tetragonal Mn₄Co₄N (P4/mmm)
functional: r2SCAN
remark: the magnetic order is undecided
net magnetization: 1.21 Bohr magnetons per atom

monoclinic RbBaNiO₃ (C2/m)
functional: r2SCAN+U
net magnetization: 0.00 Bohr magnetons per atom